Computed values

* gas-phase dissociative ionization e⁻ + HfMeF2 → HfF2⁺ + CH3 + 2 e⁻: r2SCAN-D4//ωB97X-D3(BJ) (remark: not checked against measurements) thermochemical threshold energy at 0 K 10.59 eV
* gas-phase ion-pair formation e⁻ + SiH3(NEt2) → SiH2(NEt2)⁺ + H⁻ + e⁻: CCSD(T)//ωB97X-D3(BJ) (remark: not checked against measurements) thermochemical threshold energy at 0 K 9.14 eV
* the gas-phase dissociative ionization e⁻ + SiHCl2Br → SiHClBr + Cl⁺ + 2 e⁻: PBE0-D3(BJ)//ωB97X-D3(BJ) (remark: not checked against measurements) thermochemical threshold energy at 0 K 17.53 eV
* dissociative ionization of gaseous BBr₂I into BBr₂ + I⁺ + 2 e⁻ by electron impact: PBE0-D3(BJ)//ωB97X-D3(BJ) (remark: not checked against measurements) thermochemical threshold energy at 0 K 13.74 eV
* the gas-phase dissociative ionization e⁻ + RhOI → RhI⁺ + O + 2 e⁻: PBE0-D3(BJ)//ωB97X-D3(BJ) (remark: not checked against measurements; includes a large, rough spin-orbit shift; a ground state's spin is unsure) thermochemical threshold energy at 0 K 11.86 eV
* gas-phase dissociative electron attachment e⁻ + WO2(NMe2) → WO(NMe2) + O⁻: CCSD(T)//ωB97X-D3(BJ) (remark: not checked against measurements) thermochemical threshold energy at 0 K 6.17 eV
* gas-phase dissociative electron attachment e⁻ + Ga(vinyl)2 → Ga(vinyl)⁻ + C2H3: ωB97M-V//ωB97X-D3(BJ) (remark: not checked against measurements) thermochemical threshold energy at 0 K 1.71 eV
* gas-phase dissociative ionization e⁻ + BCl3(SMe2) → BCl3 + Me2S⁺ + 2 e⁻: B2GP-PLYP-D3(BJ)//ωB97X-D3(BJ) (remark: not checked against measurements) thermochemical threshold energy at 0 K 9.20 eV
* gas-phase dissociative ionization e⁻ + nPrCHO → CH2CH2CHO + CH3⁺ + 2 e⁻, parent molecule: butanal: ωB97M-V//ωB97X-D3(BJ) thermochemical threshold energy at 0 K 13.52 eV
* gas-phase dissociative ionization e⁻ + AlH(NEtMe) → AlH + NEtMe⁺ (rearranged) + 2 e⁻: CCSD(T)//ωB97X-D3(BJ) (remark: not checked against measurements) thermochemical threshold energy at 0 K 7.69 eV
* gas-phase dissociative ionization e⁻ + BMe2(NH3) → BMe2 + NH3⁺ + 2 e⁻: r2SCAN-D4//ωB97X-D3(BJ) (remark: not checked against measurements) thermochemical threshold energy at 0 K 10.78 eV
* dissociative ionization of gaseous AlF₂I into AlFI + F⁺ + 2 e⁻ by electron impact: CCSD(T)//ωB97X-D3(BJ) (remark: not checked against measurements) thermochemical threshold energy at 0 K 23.94 eV
* the gas-phase dissociative ionization e⁻ + Hf(O)H → HfO⁺ + H + 2 e⁻: ωB97M-V//ωB97X-D3(BJ) (remark: not checked against measurements) thermochemical threshold energy at 0 K 10.15 eV
* gas-phase ion-pair formation e⁻ + GaMe(OH) → Ga(OH)⁺ + CH3⁻ + e⁻: r2SCAN-D4//ωB97X-D3(BJ) (remark: not checked against measurements) thermochemical threshold energy at 0 K 10.55 eV
* gas-phase ion-pair formation e⁻ + BMe(NMe2)2 → BMe(NMe2)⁺ + NMe2⁻ + e⁻: r2SCAN-D4//ωB97X-D3(BJ) (remark: not checked against measurements) thermochemical threshold energy at 0 K 9.64 eV
* dissociative ionization of gaseous NbF₅(AsH₃) into NbF₄(AsH₃) + F⁺ + 2 e⁻ by electron impact: r2SCAN-D4//ωB97X-D3(BJ) (remark: not checked against measurements) thermochemical threshold energy at 0 K 23.08 eV
* the gas-phase dissociative electron attachment e⁻ + SiCl3(OCH2CF3) → SiCl2(OCH2CF3)⁻ + Cl: ωB97M-V//ωB97X-D3(BJ) (remark: not checked against measurements) thermochemical threshold energy at 0 K 1.77 eV
* formation of the P(SiH₃)⁺/H⁻ ion pair (cation rearranged) in electron collisions with free PH(SiH₃) molecules: CCSD(T)//ωB97X-D3(BJ) (remark: not checked against measurements) thermochemical threshold energy at 0 K 10.58 eV
* the gas-phase dissociative ionization e⁻ + BCl2(NHtBu) → BCl(NHtBu) + Cl⁺ + 2 e⁻: B2GP-PLYP-D3(BJ)//ωB97X-D3(BJ) (remark: not checked against measurements) thermochemical threshold energy at 0 K 17.93 eV
* gas-phase dissociative ionization e⁻ + PH2(vinyl) → PH(vinyl) + H⁺ + 2 e⁻: CCSD(T)//ωB97X-D3(BJ) (remark: not checked against measurements) thermochemical threshold energy at 0 K 16.84 eV
* reaction CH₂FCH₂F(g) + e⁻ → CH₂F⁺(g) + CH₂F⁻(g) + e⁻, parent molecule: 1,2-difluoroethane: ωB97M-V//ωB97X-D3(BJ) (remark: not checked against measurements) thermochemical threshold energy at 0 K 12.66 eV
* the gas-phase dissociative ionization e⁻ + GaH2(PH3) → GaH2⁺ + PH3 + 2 e⁻: ωB97M-V//ωB97X-D3(BJ) (remark: not checked against measurements) thermochemical threshold energy at 0 K 7.35 eV
* gas-phase dissociative electron attachment e⁻ + AsCl2(NEtMe) → AsCl(NEtMe) + Cl⁻: ωB97M-V//ωB97X-D3(BJ) (remark: not checked against measurements) thermochemical threshold energy at 0 K -0.25 eV
* ionizing electron–HN₃ collision producing N₂ + NH⁺ + 2e in the gas phase, parent molecule: hydrazoic acid: r2SCAN-D4//ωB97X-D3(BJ) (remark: a ground state's spin is unsure) thermochemical threshold energy at 0 K 14.70 eV
* YCl₂⁺ + SiH₃⁻ channel in the electron-impact ion-pair dissociation of gas-phase Y(SiH₃)Cl₂: ωB97M-V//ωB97X-D3(BJ) (remark: not checked against measurements) thermochemical threshold energy at 0 K 7.63 eV
* e + GeHBr₂ → Br + GeHBr+ + 2e (dissociative ionization, gas phase): B2GP-PLYP-D3(BJ)//ωB97X-D3(BJ) (remark: not checked against measurements) thermochemical threshold energy at 0 K 11.17 eV
* gas-phase ion-pair formation e⁻ + TiF2(NMe2) → TiF(NMe2)⁺ + F⁻ + e⁻: PBE0-D3(BJ)//ωB97X-D3(BJ) (remark: not checked against measurements) thermochemical threshold energy at 0 K 9.71 eV
* the gas-phase dissociative electron attachment e⁻ + AlMe2(acac) → AlMe2⁻ + acac, acac: acetylacetonato: B2GP-PLYP-D3(BJ)//ωB97X-D3(BJ) (remark: not checked against measurements) thermochemical threshold energy at 0 K 5.21 eV
* formation of the H₂O⁺/InH₂⁻ ion pair in electron collisions with free InH₂(OH₂) molecules: PBE0-D3(BJ)//ωB97X-D3(BJ) (remark: not checked against measurements) thermochemical threshold energy at 0 K 11.42 eV
* gas-phase dissociative electron attachment e⁻ + BHMeCl → BHCl + CH3⁻: r2SCAN-D4//ωB97X-D3(BJ) (remark: not checked against measurements) thermochemical threshold energy at 0 K 4.31 eV
* the gas-phase dissociative electron attachment e⁻ + TiCp2Me → TiCp2 + CH3⁻: B2GP-PLYP-D3(BJ)//ωB97X-D3(BJ) (remark: not checked against measurements) thermochemical threshold energy at 0 K 2.22 eV
* ionizing electron–Ru(C₄H₆)(CO) collision producing Ru(C₄H₆) + CO⁺ + 2e in the gas phase, ligand: butadiene: B2GP-PLYP-D3(BJ)//ωB97X-D3(BJ) (remark: not checked against measurements) thermochemical threshold energy at 0 K 16.48 eV